Sr2AgSb [R-3m] was studied in MACE-MPA-0 (machine-learned potential), where its lowest zone-center optical phonon frequency (negative if imaginary) equals 64.58 cm-1.

Within WC, NaKS [P4/nmm, no. 129] is found to have a calculated minimum direct band gap of 1.868 eV.

YAt$_3$ [Cmcm, no. 63] was studied in PET-MAD-S 1.6+D3(BJ) (machine-learned potential), where its formation energy per atom equals -1.4 eV atom⁻¹.

Within DFT (r2SCAN), Zn$_2$CdHgS$_3$Se [Pm, no. 6] (+2.4% biaxial (001) strain at constant perpendicular cell length) is found to have a calculated band gap E$_g$ of 0.9 eV.